a-SiO2 (4.1 OH/nm²), C atom (in C16H41HfN4; bonded to 2 H, N and C; C-N 1.49 Å, C-C 1.51 Å; one of 3 alike) of reacted Hf(NEt2)4 (turned into C16H41HfN4 (with H from the slab, on O)), surface concentration Γ = 0.34 nm⁻²; HSE06 ΔSCF on r2SCAN+rVV10 geometries (remark: not checked against measurements; one small patch, and a learned potential made the glass; the surface is metastable, as it has a lower form; other products may be lower); core-level C 1s binding-energy shift (relative to C bonded to 2 H, N and C in gaseous Hf(NEt2)4) 0.88 eV
Ru(0001), with a quarter layer of O in hcp hollows (2×2), C atom (bonded to 3 H and Si; C-Si 1.87 Å; one of 3 alike) of intact adsorbed SiMe4, coverage 0.99 per nm²; RPBE ΔSCF on r2SCAN+rVV10 geometries (remark: not checked against measurements; the hole is probably overscreened in this small cell); core-level C 1s binding-energy shift (relative to C bonded to 3 H and Si in gaseous SiMe4, after adding the adsorbate-free surface's work function) -0.75 eV
a-HfO2 (6.7 OH/nm²), C atom (bonded to 3 H and C) of intact adsorbed BuNH2, surface concentration Γ = 0.84 nm⁻²; PBEsol ΔSCF on r2SCAN+rVV10 geometries (remark: not checked against measurements; one small patch, and a learned potential made the glass); core-level C 1s binding-energy shift (relative to C bonded to 3 H and C in gaseous BuNH2) -0.77 eV
bare Mo(110) surface, C atom (in C12H11Mo; bonded to H, 2 C and Mo; one of 6 alike) of reacted Mo(C6H6)2 (split into C12H11Mo (on Mo) and H (on Mo)), surface concentration Γ = 0.89 nm⁻²; PBEsol ΔSCF on r2SCAN+rVV10 geometries (remark: not checked against measurements; other products may be lower); core-level C 1s binding-energy shift (relative to C bonded to H, 2 C and Mo in gaseous Mo(C6H6)2, after adding the adsorbate-free surface's work function) -0.75 eV